Compound & Symmetry & System & Theory & Result \\
\hline
La3Pt2Pd2Ge4 & Immm & - & rev-vdW-DF2 & density of states within about 0.4 eV of the Fermi level 0.662 states/eV per atom \\
UNi$_2$Al$_3$ & Cmmm, orthorhombic & point defect V$_{\mathrm{Al}}^{×}$ (site 1 of 2), 36-atom simulation cell & GGA-PBEsol & density of states within about 0.4 eV of the Fermi level 1.192 states/eV per atom; net spin moment of the cell 0.000 μB; largest spin moment on one atom 1.476 μB \\
HfRuRhIn & F$\bar{4}$3m, cubic & - & GGA-PBEsol & density of states within about 0.4 eV of the Fermi level 0.191 states/eV per atom \\
AlB2-type hafnium diboride & - & point defect Ti$_{\mathrm{Hf}}$, substituted fraction x = 1/8 & r²SCAN & density of states within about 0.4 eV of the Fermi level 0.107 states/eV per atom \\
LaNiSb & P6$_3$/mmc, hexagonal & point defect Si$_{\mathrm{Sb}}$, substituted fraction x = 1/8 & r2SCAN+SOC & density of states within about 0.4 eV of the Fermi level 0.552 states/eV per atom \\
L21 FeCo$_2$Ge & - & point defect Pt$_{\mathrm{Ge}}$, 25% Pt substitution & HSE06 & density of states within about 0.4 eV of the Fermi level 0.237 states/eV per atom; spin polarisation near the Fermi level -10.43 %; net spin moment of the cell 27.37 μB; largest spin moment on one atom 3.412 μB \\
VSi2 & P3212 & Co substituting for Si, 1 in 18 & GGA-PBEsol & density of states within about 0.4 eV of the Fermi level 0.565 states/eV per atom \\
La$_2$RuPt$_3$P$_4$ & P$\bar{4}$m2, tetragonal & point defect Sc$_{\mathrm{La}}$, substituted fraction x = 1/8 & rMS-RPBEl & density of states within about 0.4 eV of the Fermi level 0.430 states/eV per atom \\
AuCu$_2$ & P6$_3$/mmc, hexagonal & point defect C$_{\mathrm{i}}^{×}$, 36-atom simulation cell & r²SCAN & density of states within about 0.4 eV of the Fermi level 0.304 states/eV per atom \\
ZrPt6Zn5 & C2/m & - & r2SCAN+SOC & density of states within about 0.4 eV of the Fermi level 0.242 states/eV per atom \\
LaPtAlSi$_2$ & I4mm, tetragonal & point defect Al$_{\mathrm{La}}^{×}$, 45-atom simulation cell & GGA-PBEsol & density of states within about 0.4 eV of the Fermi level 0.353 states/eV per atom \\
titanium monosulphide & P6$_3$/mmc, hexagonal & point defect Li$_{\mathrm{Ti}}$, substituted fraction x = 1/18 & r²SCAN & density of states within about 0.4 eV of the Fermi level 0.657 states/eV per atom \\
SnSi3CGe3 & R3m & Ga substituting for Sn, 1 in 4 & HSE06 & density of states within about 0.4 eV of the Fermi level 0.097 states/eV per atom \\
La$_6$PtSe$_3$S$_2$ & P$\bar{1}$, triclinic & - & HISS & density of states within about 0.4 eV of the Fermi level 0.437 states/eV per atom \\
Cu$_4$Al & P2$_1$3, cubic & - & HSE06 & density of states within about 0.4 eV of the Fermi level 0.233 states/eV per atom \\
TiAu$_4$ & C2/m, monoclinic & point defect Ga$_{\mathrm{Au}}$, substituted fraction x = 1/24 & HSE06 & density of states within about 0.4 eV of the Fermi level 0.480 states/eV per atom \\
RaSr2PdO5 & Immm & - & GGA-PBEsol & density of states within about 0.4 eV of the Fermi level 0.481 states/eV per atom \\
MgLa2Ir4Si3 & C222 & Ni substituting for Ir (site 2 of 3), 1 in 12 & GGA-PBEsol & density of states within about 0.4 eV of the Fermi level 0.574 states/eV per atom \\
SrLaIr$_4$Ge$_4$ & P4/mmm, tetragonal & point defect V$_{\mathrm{Ge}}^{×}$ (site 1 of 2), 30-atom simulation cell & vdW-DF2 & density of states within about 0.4 eV of the Fermi level 0.413 states/eV per atom \\
Mo3Ir & Pm-3n & - & r²SCAN & density of states within about 0.4 eV of the Fermi level 1.048 states/eV per atom \\
LaRhGa$_4$Si$_2$ & P4/mmm, tetragonal & - & HISS & density of states within about 0.4 eV of the Fermi level 0.266 states/eV per atom; shear modulus (Hill average) 40.57 GPa; Young's modulus (Hill average) 108.1 GPa; elastic constant C11 157.7 GPa; elastic constant C12 73.14 GPa; elastic constant C13 85.54 GPa \\
ordered LaZn$_2$Sn$_{0.5}$Ge$_{1.5}$ & P$\bar{4}$m2, tetragonal & point defect V$_{\mathrm{La}}^{×}$, 30-atom simulation cell & r2SCAN+D3(BJ)-ATM+SOC & density of states within about 0.4 eV of the Fermi level 0.222 states/eV per atom \\
Ru$_2$Al$_3$ & I4/mmm, tetragonal & - & revTPSS & density of states within about 0.4 eV of the Fermi level 0.325 states/eV per atom \\
Hf$_3$FeN & Cmcm, orthorhombic & point defect Ga$_{\mathrm{Fe}}$, substituted fraction x = 1/6 & SCAN+rVV10 & density of states within about 0.4 eV of the Fermi level 0.573 states/eV per atom \\
ordered Sn$_{0.25}$Ge$_{0.75}$ & P3m1, trigonal & - & rev-vdW-DF2 & density of states within about 0.4 eV of the Fermi level 0.190 states/eV per atom \\
FePtNi & P4mm, tetragonal & - & GGA-PBEsol & density of states within about 0.4 eV of the Fermi level 1.300 states/eV per atom; spin polarisation near the Fermi level -29.79 %; largest spin moment on one atom 2.774 μB \\
A15 Ta3Au & Pm-3n & Sb substituting for Au, 1 in 16 & r²SCAN & density of states within about 0.4 eV of the Fermi level 1.025 states/eV per atom \\
Nb$_3$B$_2$ & P4/mbm, tetragonal & point defect Lu$_{\mathrm{Nb}}$ (6-fold site), 16.7% Lu substitution & v2-sregTM & density of states within about 0.4 eV of the Fermi level 0.496 states/eV per atom \\
Cu5Sb & C2/m & As substituting for Sb, 1 in 6 & HSE06 & density of states within about 0.4 eV of the Fermi level 0.204 states/eV per atom \\
ordered LaPt$_2$Ga$_{1.5}$Al$_{0.5}$ & P$\bar{4}$m2, tetragonal & - & SOGGA & density of states within about 0.4 eV of the Fermi level 0.675 states/eV per atom \\
MnWN2 & P63/mmc & - & r²SCAN & density of states within about 0.4 eV of the Fermi level 0.200 states/eV per atom; spin polarisation near the Fermi level -9.08 %; largest spin moment on one atom 4.242 μB \\
D022 HfGa$_3$ & I4/mmm, tetragonal & point defect Sn$_{\mathrm{Ga}}$ (site 2 of 2), substituted fraction x = 1/27 & GGA-PBEsol & density of states within about 0.4 eV of the Fermi level 0.264 states/eV per atom \\